DFT results

α-cristobalite SiO2(101) with a single-silanol density of 4.9 nm⁻², band of the C-C stretch of CH3 bonded to C (mixed with the rock of CH3 bonded to C; the lower in wavenumber of 2 such; 4 modes per cell) at the reacting site after the step O-H* + Hf(NEt2)4 → O-Hf(NEt2)3* + HNEt2, 1.6 nm² cell / PBEsol (remark: not checked against measurements; the product may have lower forms; rough, from few k-points) / in-plane IR intensity per cell (x + y): 12 km/mol
otherwise H-terminated Si(110), band of the antisymmetric Ge-H stretch of GeH3 bonded to Si (one mode per cell) at the reacting site after the step Ge2H6(g) → GeH3* + GeH3* (at two bonded surface atoms (bare Si and bare Ge)), 1.3 nm² cell / rev-vdW-DF2 (remark: not checked against measurements; the product may have lower forms) / IIR per cell (E ⊥ surface): 0.5 km/mol